According to DFT (r2SCAN), the (112) surface of Mn3Co3Ga2 in Pmmm has a vacuum work function of 4.54 eV.
At the r²SCAN+rVV10 level, the monoclinic W2O3I4(001) surface in C2/m shows a vacuum work function of 4.82 eV.
At the DFT (r2SCAN) level, the (113) surface of LaMg6Sn2 in P4/mmm shows a vacuum work function of 3.72 eV.
According to DFT (r2SCAN), the (103) surface of orthorhombic Ca3Ni4Si4 (calcium nickel silicide) in Immm (nonmagnetic calculation) has a vacuum work function of 3.22 eV.
According to DFT (r2SCAN), the tetragonal Cr-Au compound CrAu4(121) surface in I4/m has a vacuum work function of 4.96 eV.
According to DFT (r2SCAN), the tetragonal Ba-Ag-Al compound BaAg8Al4(310) surface in I4/mmm has a vacuum work function of 3.94 eV.
According to DFT (r2SCAN), the (31-1) surface of Ta2Cr2C3 in C2/m has a vacuum work function of 4.08 eV.
At the DFT (r2SCAN) level, the monoclinic Pt3Si(10-1) surface shows a vacuum work function of 5.17 eV.
At the DFT (r2SCAN) level, the tetragonal Pb-Sn compound Pb3Sn(112) surface in P-4m2 shows a vacuum work function of 3.82 eV.
At the DFT (r2SCAN) level, the orthorhombic Hf-Ir-Zn compound HfIrZn(210) surface in Pnma shows a vacuum work function of 4.35 eV.
According to DFT (r2SCAN), the (021) surface of NaBa2O in Cmme has a vacuum work function of 2.39 eV.
According to r²SCAN+rVV10, the hexagonal Th-Hg compound ThHg2(10-12) surface in P6_3/mmc has a vacuum work function of 3.78 eV.
At the r²SCAN+rVV10 level, the tetragonal Pr-Ag-Sn compound PrAg2Sn2(001) surface in I4/mmm shows a vacuum work function of 4.07 eV.
According to r²SCAN+rVV10, the (100) surface of Ca5Al2Bi6 in Pbam has a vacuum work function of 3.60 eV.
At the r²SCAN+rVV10 level, the orthorhombic Y-Ga compound Y2Ga(201) surface in Pnma shows a vacuum work function of 3.09 eV.
According to r²SCAN+rVV10, the (0001) surface of rhombohedral NaSn2As2 (sodium tin arsenide) in R-3m has a vacuum work function of 4.81 eV.
According to DFT (r2SCAN), the rhombohedral Hf-Zr-Co compound HfZr2Co9(01-12) surface in R-3m has a vacuum work function of 4.04 eV.
At the DFT (r2SCAN) level, the orthorhombic Pr-Sn compound PrSn2(151) surface in Cmmm shows a vacuum work function of 3.73 eV.
At the r²SCAN+rVV10 level, the (010) surface of monoclinic Sc5SnTe5 (scandium tin telluride) in C2/m shows a vacuum work function of 3.99 eV.
According to r²SCAN+rVV10, the (001) surface of tetragonal Hf3Te2 (hafnium telluride) in I4/mmm has a vacuum work function of 4.09 eV.
At the r²SCAN+rVV10 level, the (110) surface of orthorhombic NiPdSi2 (nickel palladium silicide) in Pmc2_1 (nonmagnetic calculation) shows a vacuum work function of 4.84 eV.
According to r²SCAN+rVV10, the hcp Tm(10-11) surface in P6_3/mmc has a vacuum work function of 3.32 eV. Measurements on Tm (P63/mmc) find a work function of 3.1 eV (polycrystal).
According to DFT (r2SCAN), the (102) surface of monoclinic NiPdGe2 (nickel palladium germanide) in P2_1/m (nonmagnetic calculation) has a vacuum work function of 4.57 eV.
According to DFT (r2SCAN), the (31-2) surface of monoclinic Y3Zr2N4 (yttrium zirconium nitride) in C2/m has a vacuum work function of 2.72 eV.